compound & system & method & remark & result \\
\hline
amorphous HfO2 with 6.7 OH per nm² & HfCl4 adsorbed on a full inhibitor layer of imidazole (bound by imidazole + OH* → C3H3N2* + H2O; 3.3 per nm²), 1.19 nm² cell & transition-state theory on r2SCAN+rVV10 & not checked against measurements; one patch of a glass that a learned potential made; with estimated vibrations & molecular desorption activation energy from the local Arrhenius slope at 250 °C 2.14 eV; log10 A (s⁻¹), molecular desorption, 250 °C 18.5; log10 k_des (k_des in s⁻¹) for desorption of the intact molecule at 150 °C -7.0; log10 k_des (k_des in s⁻¹) for desorption of the intact molecule at 250 °C -2.1; log10 k_des (k_des in s⁻¹) for desorption of the intact molecule at 350 °C 1.2 \\
Ru(0001), with a full layer of H in fcc hollows & reaction Ru(dmbd)(CO)3 → Ru(dmbd)(CO)2* + CO* (Ru(dmbd)(CO)3 = tricarbonyl(2,3-dimethylbutadiene)ruthenium), 1.01 nm² cell, gas at 10 Pa & transition-state theory on rev-vdW-DF2//r2SCAN+rVV10 & this method missed its lab check on sticking probabilities; another reaction may be faster; the product can fall back, so it assumes a further step that takes 1 s; the saddle may be that of another motion; with estimated vibrations & log10 of the net rate per site in s⁻¹ at 150 °C, ignoring competing reactions -10.9; log10 of the net rate per site in s⁻¹ at 250 °C, ignoring competing reactions -11.1; log10 of the net rate per site in s⁻¹ at 350 °C, ignoring competing reactions -11.2; log10 of the net rate per site in s⁻¹ at 450 °C, ignoring competing reactions -11.2 \\
non-crystalline SiO2 with 4.1 surface OH groups per square nanometer & H2O adsorbed on a full inhibitor layer of octylphosphonic acid (bound by OctPO3H2 + OH* → PC8H18O3* + H2O; 4.1 per nm²), 1.45 nm² supercell & HSE06-D3(BJ)//r2SCAN+rVV10 & r2SCAN+rVV10 missed its lab check on layers' densities and losses; one patch of a glass that a learned potential made; the reference surface relaxed to a lower form; the slab has a lower form & adsorption energy of the intact molecule, negative when bound -0.85 eV \\
bare TiN(100) surface & reaction MoCl5 → MoCl4* + Cl* at a full inhibitor layer of octylphosphonic acid (bound by OctPO3H2 → PC8H18O3* + ½ H2; 5.0 per nm²), 1.78 nm² supercell & rev-vdW-DF2//r2SCAN+rVV10 & not checked against measurements; an unconfirmed saddle; the adsorbed precursor is ionized, so this holds only at about one per cell & activation energy from the adsorbed state 1.31 eV \\